According to HSE06, Ta on the Ga site in CuAu-ordered AlAs2Ga (chemically ordered alloy) has a nearest-neighbour Ta–As distance, charge state +2 of 2.47 Å, a tantalum displacement from the lattice site in the +2 charge state of 0.04 Å, a nearest-neighbour Ta–As distance, charge state +1 of 2.50 Å, a tantalum displacement from the lattice site in the +1 charge state of 0.01 Å, a nearest-neighbour Ta–As distance, charge state 0 of 2.52 Å and a tantalum displacement from the lattice site in the 0 charge state of 0.01 Å.
At the DD-RSH-CAM level, Ta on the Al site in cubic AlAs shows a nearest-neighbour Ta–As distance, charge state +2 of 2.48 Å, a tantalum displacement from the lattice site in the +2 charge state of 0.09 Å, a nearest-neighbour Ta–As distance, charge state +1 of 2.50 Å, a tantalum displacement from the lattice site in the +1 charge state of 0.07 Å, a nearest-neighbour Ta–As distance, charge state 0 of 2.52 Å and a tantalum displacement from the lattice site in the 0 charge state of 0.02 Å.